t-ZrO₂:Ga (P42/nmc) with 6.25% Ga on the cation sublattice and 1.56% charge-compensating V_O on the O sublattice, epitaxially strained to the (001) plane of the polar phase at -3% biaxial strain, in its own lowest-energy orientation, single Zr₃₀Ga₂O₆₃ SQS by r2SCAN+rVV10 (remark: this method missed its lab check) → relative energy with respect to the ferroelectric Pca2_1 film -40.7 meV per formula unit
vacancy-compensated La-doped HfO₂ (monoclinic, P21/c) with 6.25% La on cation sites and 1.56% vacancies on O sites, epitaxially strained to the (001) plane of the polar phase at -2% biaxial strain, in its own lowest-energy orientation, single Hf₃₀La₂O₆₃ SQS by HSE06 on r2SCAN+rVV10 geometries (remark: not checked against measurements) → relative energy with respect to the ferroelectric Pca2_1 film -26.2 meV per formula unit
polar o-Hf₀.₅Zr₀.₅O₂ with 12.5% of the cations replaced by Ce, epitaxially strained to the (111) plane of the polar phase at 0% biaxial strain, in its own lowest-energy orientation, single Hf₁₄Zr₁₄Ce₄O₆₄ SQS by LDA (remark: not checked against measurements) → relative energy with respect to the ferroelectric Pca2_1 film 0.0 meV per formula unit
vacancy-compensated Ba-doped Hf₀.₅Zr₀.₅O₂ (monoclinic, P21/c) with 3.12% Ba on cation sites and 1.56% vacancies on O sites, epitaxially strained to the (001) plane of the polar phase at +1% biaxial strain, in its own lowest-energy orientation, single Zr₁₆Hf₁₅BaO₆₃ SQS by LDA (remark: not checked against measurements) → relative energy with respect to the ferroelectric Pca2_1 film -28.8 meV per formula unit
polar orthorhombic (Pca21) HfO2 with Gd on 6.25% of the cation sites and compensating vacancies on 1.56% of the O sites, clamped to the polar phase's (111) plane at +1% biaxial strain, in its own lowest orientation, one quasi-random Hf30Gd2O63 cell by HSE06 on r2SCAN+rVV10 geometries (remark: not checked against measurements) → relative energy with respect to the ferroelectric Pca2_1 film 0.0 meV per formula unit
Gd-doped antipolar orthorhombic Pbca HfO₂ with 12.5% Gd on the cation sites and 3.12% charge-compensating O vacancies on the O sites, epitaxially strained to the (111) plane of the polar phase at +2% biaxial strain, in its own lowest-energy orientation, single Hf₂₈Gd₄O₆₂ SQS by r2SCAN+rVV10 (remark: not checked against measurements) → relative energy with respect to the ferroelectric Pca2_1 film -11.9 meV per formula unit
polar o-HfO₂ with 6.25% of the cations replaced by Sn, epitaxially strained to the (111) plane of the polar phase at 0% biaxial strain, in its own lowest-energy orientation, single Hf₃₀Sn₂O₆₄ SQS by r2SCAN+rVV10 (remark: not checked against measurements) → relative energy with respect to the ferroelectric Pca2_1 film 0.0 meV per formula unit
titanium-doped ZrO₂, antipolar orthorhombic phase (Pbca), dopant concentration 12.5% of cation sites, epitaxially strained to the (111) plane of the polar phase at -2% biaxial strain, in its own lowest-energy orientation, single Zr₂₈Ti₄O₆₄ SQS by LDA (remark: not checked against measurements) → relative energy with respect to the ferroelectric Pca2_1 film -16.4 meV per formula unit
polar orthorhombic (Pca21) Hf0.5Zr0.5O2 with Sr on 6.25% of the cation sites and compensating vacancies on 3.12% of the O sites, clamped to the polar phase's (001) plane at -2% biaxial strain, in its own lowest orientation, one quasi-random Hf15Zr15Sr2O62 cell by LDA (remark: not checked against measurements) → relative energy with respect to the ferroelectric Pca2_1 film -24.1 meV per formula unit
antipolar orthorhombic (Pbca) Hf0.5Zr0.5O2 with Zn on 3.12% of the cation sites and compensating vacancies on 1.56% of the O sites, clamped to the polar phase's (111) plane at 0% biaxial strain, in its own lowest orientation, one quasi-random Zr16Hf15ZnO63 cell by r²SCAN (remark: not checked against measurements) → relative energy with respect to the ferroelectric Pca2_1 film -6.7 meV per formula unit
polar orthorhombic (Pca21) Hf0.5Zr0.5O2, clamped to the polar phase's (101) plane at +1% biaxial strain, in its own lowest orientation, one quasi-random Hf16Zr16O64 cell by r2SCAN+rVV10 (remark: not checked against measurements) → relative energy with respect to the ferroelectric Pca2_1 film -0.1 meV per formula unit
antipolar orthorhombic Pbca ZrO₂ with an uncompensated oxygen-vacancy concentration of 1.56% of O sites, lattice-matched to the (111) plane of the polar phase at -2% biaxial strain, in its own lowest-energy orientation, Zr₃₂O₆₃ supercell by r2SCAN+rVV10 (remark: not checked against measurements) → relative energy with respect to the ferroelectric Pca2_1 film -21.7 meV per formula unit
t-ZrO₂:La (P42/nmc) with 6.25% La on the cation sublattice and 1.56% charge-compensating V_O on the O sublattice, epitaxially strained to the (001) plane of the polar phase at -1% biaxial strain, in its own lowest-energy orientation, single Zr₃₀La₂O₆₃ SQS by r2SCAN+rVV10 (remark: this method missed its lab check) → relative energy with respect to the ferroelectric Pca2_1 film 1.7 meV per formula unit
monoclinic (P21/c) ZrO2 with La on 6.25% of the cation sites and Nb on 6.25% of the cation sites, clamped to the polar phase's (001) plane at -2% biaxial strain, in its own lowest orientation, one quasi-random Zr28La2Nb2O64 cell by HSE06 on r2SCAN+rVV10 geometries (remark: not checked against measurements) → relative energy with respect to the ferroelectric Pca2_1 film -36.1 meV per formula unit
vacancy-compensated Ca-doped Hf₀.₅Zr₀.₅O₂ (monoclinic, P21/c) with 6.25% Ca on cation sites and 3.12% vacancies on O sites, epitaxially strained to the (111) plane of the polar phase at 0% biaxial strain, in its own lowest-energy orientation, single Hf₁₅Zr₁₅Ca₂O₆₂ SQS by r2SCAN+rVV10 (remark: not checked against measurements; the monoclinic phase is strongly distorted) → relative energy with respect to the ferroelectric Pca2_1 film 55.1 meV per formula unit
t-HfO₂:In (P42/nmc) with 6.25% In on the cation sublattice and 1.56% charge-compensating V_O on the O sublattice, epitaxially strained to the (001) plane of the polar phase at -2% biaxial strain, in its own lowest-energy orientation, single Hf₃₀In₂O₆₃ SQS by r2SCAN+rVV10 (remark: this method missed its lab check; the tetragonal cell is distorted, and is tetragonal only on average) → relative energy with respect to the ferroelectric Pca2_1 film 45.0 meV per formula unit
N-doped antipolar Pbca ZrO₂ (3.12% of anion sites) with charge-compensating vacancies on 1.56% of the O sites, lattice-matched to the (111) plane of the polar phase at +2% biaxial strain, in its own lowest-energy orientation, Zr₃₂O₆₁N₂ supercell by r2SCAN+rVV10 (remark: not checked against measurements) → relative energy with respect to the ferroelectric Pca2_1 film -3.0 meV per formula unit
t-Hf₀.₅Zr₀.₅O₂:Sr (P42/nmc) with 3.12% Sr on the cation sublattice and 1.56% charge-compensating V_O on the O sublattice, epitaxially strained to the (001) plane of the polar phase at -2% biaxial strain, in its own lowest-energy orientation, single Zr₁₆Hf₁₅SrO₆₃ SQS by r2SCAN+rVV10 (remark: this method missed its lab check) → relative energy with respect to the ferroelectric Pca2_1 film 34.4 meV per formula unit
Pca2₁ HfO₂ with 3.12% Be on cation sites, compensated by vacancies on 1.56% of O sites, epitaxially strained to the (111) plane of the polar phase at 0% biaxial strain, in its own lowest-energy orientation, single Hf₃₁BeO₆₃ SQS by r2SCAN+rVV10 (remark: not checked against measurements) → relative energy with respect to the ferroelectric Pca2_1 film 0.0 meV per formula unit
Zn-doped antipolar orthorhombic Pbca ZrO₂ with 3.12% Zn on the cation sites and 1.56% charge-compensating O vacancies on the O sites, epitaxially strained to the (001) plane of the polar phase at +2% biaxial strain, in its own lowest-energy orientation, single Zr₃₁ZnO₆₃ SQS by r²SCAN (remark: not checked against measurements) → relative energy with respect to the ferroelectric Pca2_1 film -9.9 meV per formula unit
(La, Nb)-codoped t-HfO₂ (P42/nmc) with dopants on 6.25% and 6.25% of cation sites, respectively, epitaxially strained to the (001) plane of the polar phase at 0% biaxial strain, in its own lowest-energy orientation, single Hf₂₈La₂Nb₂O₆₄ SQS by r2SCAN+rVV10 (remark: this method missed its lab check; the tetragonal cell is distorted, and is tetragonal only on average) → relative energy with respect to the ferroelectric Pca2_1 film 42.0 meV per formula unit
Ba-doped antipolar orthorhombic Pbca HfO₂ with 6.25% Ba on the cation sites and 3.12% charge-compensating O vacancies on the O sites, epitaxially strained to the (111) plane of the polar phase at -2% biaxial strain, in its own lowest-energy orientation, single Hf₃₀Ba₂O₆₂ SQS by r²SCAN (remark: not checked against measurements) → relative energy with respect to the ferroelectric Pca2_1 film -36.9 meV per formula unit
polar o-HfO₂ with 6.25% of the cations replaced by Ti, epitaxially strained to the (001) plane of the polar phase at +2% biaxial strain, in its own lowest-energy orientation, single Hf₃₀Ti₂O₆₄ SQS by LDA (remark: not checked against measurements) → relative energy with respect to the ferroelectric Pca2_1 film -11.9 meV per formula unit
Al,Ta co-doped antipolar orthorhombic Pbca ZrO₂ with 6.25% Al and 6.25% Ta on the cation sites, epitaxially strained to the (001) plane of the polar phase at 0% biaxial strain, in its own lowest-energy orientation, single Zr₂₈Al₂Ta₂O₆₄ SQS by r²SCAN (remark: not checked against measurements) → relative energy with respect to the ferroelectric Pca2_1 film 23.5 meV per formula unit
Sc-doped antipolar orthorhombic Pbca HfO₂ with 6.25% Sc on the cation sites and 1.56% charge-compensating O vacancies on the O sites, epitaxially strained to the (001) plane of the polar phase at +3% biaxial strain, in its own lowest-energy orientation, single Hf₃₀Sc₂O₆₃ SQS by r²SCAN (remark: not checked against measurements) → relative energy with respect to the ferroelectric Pca2_1 film -22.9 meV per formula unit
antipolar orthorhombic (Pbca) Hf0.5Zr0.5O2 with La on 12.5% of the cation sites and compensating vacancies on 3.12% of the O sites, clamped to the polar phase's (001) plane at 0% biaxial strain, in its own lowest orientation, one quasi-random Hf14Zr14La4O62 cell by r²SCAN (remark: not checked against measurements) → relative energy with respect to the ferroelectric Pca2_1 film 4.5 meV per formula unit
tetragonal (P42/nmc) ZrO2 with Gd on 12.5% of the cation sites and compensating vacancies on 3.12% of the O sites, clamped to the polar phase's (001) plane at +2% biaxial strain, in its own lowest orientation, one quasi-random Zr28Gd4O62 cell by GGA-PBEsol (remark: the same calculation in r2SCAN+rVV10 missed its lab check; a more distorted form of the stress-free polar phase is lower; the tetragonal cell is distorted, and is tetragonal only on average) → relative energy with respect to the ferroelectric Pca2_1 film -29.4 meV per formula unit
polar orthorhombic (Pca21) Hf0.5Zr0.5O2 with La on 6.25% of the cation sites and Ta on 6.25% of the cation sites, clamped to the polar phase's (001) plane at +2% biaxial strain, in its own lowest orientation, one quasi-random Hf14Zr14La2Ta2O64 cell by LDA (remark: not checked against measurements) → relative energy with respect to the ferroelectric Pca2_1 film -9.4 meV per formula unit
Ga-doped antipolar orthorhombic Pbca ZrO₂ with 12.5% Ga on the cation sites and 3.12% charge-compensating O vacancies on the O sites, epitaxially strained to the (111) plane of the polar phase at +2% biaxial strain, in its own lowest-energy orientation, single Zr₂₈Ga₄O₆₂ SQS by r2SCAN+rVV10 (remark: not checked against measurements; the polar phase is strongly distorted) → relative energy with respect to the ferroelectric Pca2_1 film 50.0 meV per formula unit
t-ZrO₂:Y (P42/nmc) with 12.5% Y on the cation sublattice and 3.12% charge-compensating V_O on the O sublattice, epitaxially strained to the (001) plane of the polar phase at +2% biaxial strain, in its own lowest-energy orientation, single Zr₂₈Y₄O₆₂ SQS by GGA-PBEsol (remark: the same calculation in r2SCAN+rVV10 missed its lab check; a more distorted form of the stress-free polar phase is lower; the tetragonal cell is distorted, and is tetragonal only on average) → relative energy with respect to the ferroelectric Pca2_1 film -17.2 meV per formula unit
Pca2₁ ZrO₂ with 12.5% Sc on cation sites, compensated by vacancies on 3.12% of O sites, epitaxially strained to the (111) plane of the polar phase at 0% biaxial strain, in its own lowest-energy orientation, single Zr₂₈Sc₄O₆₂ SQS by LDA (remark: not checked against measurements; the polar phase is strongly distorted; the best-oriented polar phase is strongly distorted) → relative energy with respect to the ferroelectric Pca2_1 film 0.0 meV per formula unit
tin-doped Hf₀.₅Zr₀.₅O₂, antipolar orthorhombic phase (Pbca), dopant concentration 6.25% of cation sites, epitaxially strained to the (111) plane of the polar phase at +2% biaxial strain, in its own lowest-energy orientation, single Hf₁₅Zr₁₅Sn₂O₆₄ SQS by GGA-PBEsol (remark: not checked against measurements) → relative energy with respect to the ferroelectric Pca2_1 film 2.9 meV per formula unit